InGaZnO₄ (amorphous), Zn atom (bonded to 4 O; 3.41 Å from the defect) at interstitial H (charge +1; as a hydroxyl; nearest metals Ga at 2.3 Å, Zn at 2.4 Å, Zn at 2.6 Å, In at 2.8 Å and In at 2.8 Å) by HSE06 on r2SCAN geometries (remark: such values missed their lab check; a learned potential made the glass; includes a lasting rearrangement of the glass) -> quadrupole coupling C_Q of ⁶⁷Zn -14.9 MHz